First-principles data

## gaseous SrMe, name: methylstrontium
ωB97M-V//ωB97X-D3(BJ) results
Sr 5s share of the orbital emptied by vertical ionization: 82 %
C 2p share of the orbital emptied by vertical ionization: 5 %
share of the orbital emptied by vertical ionization that lies outside the free atoms' occupied shells: 10 %
root-mean-square radius of the orbital emptied by vertical ionization: 2.5 Å

## gaseous SrH, name: strontium monohydride
ωB97M-V//ωB97X-D3(BJ) results
Sr 5s share of the orbital emptied by vertical ionization: 72 %
H 1s share of the orbital emptied by vertical ionization: 13 %
share of the orbital emptied by vertical ionization that lies outside the free atoms' occupied shells: 15 %
root-mean-square radius of the orbital emptied by vertical ionization: 2.5 Å

## gaseous SrCp, name: (cyclopentadienyl)strontium
ωB97M-V//ωB97X-D3(BJ) results
Sr 5s share of the orbital emptied by vertical ionization: 90 %
share of the orbital emptied by vertical ionization that lies outside the free atoms' occupied shells: 7 %
root-mean-square radius of the orbital emptied by vertical ionization: 2.5 Å